{"compound": "Ge5Si3C2", "space_group": "R3m", "system": "+3% biaxial strain in the (0001) plane", "method": "PBEsol", "remark": "doubtful", "energy difference ΔE with respect to the unstrained lattice [meV atom⁻¹]": 15.71}
{"compound": "VW4N5", "space_group": "P-6m2", "system": "-0.75% biaxial strain in the (0001) plane", "method": "PET-OMAD-S (machine-learned potential)", "energy difference ΔE with respect to the unstrained lattice [meV atom⁻¹]": 1.921, "avg. in-plane stress (+ = tension) [GPa]": -4.282}
{"compound": "Cu2InAlO4", "space_group": "P-3m1", "system": "-1.5% uniaxial strain along [0001]", "method": "MACE-MPA-0 (machine-learned potential)", "energy difference ΔE with respect to the unstrained lattice [meV atom⁻¹]": 2.821, "uniaxial stress σ (positive in tension) [GPa]": -4.931}
{"compound": "Hg2Cd2S3Se", "space_group": "P3m1", "system": "-1.5% biaxial strain in the (11-20) plane, other dimensions held", "method": "r2SCAN", "energy difference ΔE with respect to the unstrained lattice [meV atom⁻¹]": 5.279, "avg. in-plane stress (+ = tension) [GPa]": -1.999}
{"compound": "PZT 50/50 (Pb2ZrTiO6)", "space_group": "Pmm2", "system": "+1.5% biaxial strain in the (010) plane, other dimensions held", "method": "LDA+U", "energy difference ΔE with respect to the unstrained lattice [meV atom⁻¹]": 5.595, "avg. in-plane stress (+ = tension) [GPa]": 4.355}
{"compound": "MgCdZn2O4", "space_group": "Pm", "system": "-1% uniaxial strain along [001]", "method": "MACE-MPA-0 (machine-learned potential)", "energy difference ΔE with respect to the unstrained lattice [meV atom⁻¹]": 0.395, "uniaxial stress σ (positive in tension) [GPa]": -0.937}
{"compound": "SnGe2N4", "space_group": "P2_1/m", "system": "-1.5% biaxial strain in the (100) plane", "method": "r2SCAN", "energy difference ΔE with respect to the unstrained lattice [meV atom⁻¹]": 5.687, "avg. in-plane stress (+ = tension) [GPa]": -4.197}
{"compound": "FeCoPtNi", "space_group": "Pmmm", "system": "+1.5% uniaxial strain along [010]", "method": "MACE-MPA-0 (machine-learned potential)", "energy difference ΔE with respect to the unstrained lattice [meV atom⁻¹]": 1.362, "uniaxial stress σ (positive in tension) [GPa]": 2.278}